* gaseous IrCl3(NH2)⁺, singlet, cation of: amidotrichloroiridium: ωB97X-D3(BJ) widest Cl–Ir–N angle 117 deg